r2SCAN meta-GGA gives an O atom (bonded to 2 In and 2 Zn; 3.47 Å from the defect) at an O vacancy holding one H (charge -1; as H on metal; the missing O was bonded to 1 In and 3 Zn; nearest metals In at 1.4 Å, Zn at 2.2 Å, Zn at 2.4 Å, Zn at 3.0 Å and In at 3.2 Å) in amorphous InGaZnO4 (remark: such values missed their lab check; a learned potential made the glass; metals trap two of the electrons, and in HSE06 such forms are almost never as stable as charge +1; includes a lasting rearrangement of the glass) a ¹⁷O quadrupolar coupling constant C_Q of 3.64 MHz and a η_Q of 0.71.